[PET-OMat-S (machine-learned potential)] Zr3Ta5N6 (space group C2/m), on the lattice of Ta5Nb3N6: bulk elastic modulus = 312 GPa
[DFT (PBEsol)] Ga6InAs5P2 (space group Imm2, No. 44): average volume per atom = 22.6 Å³/atom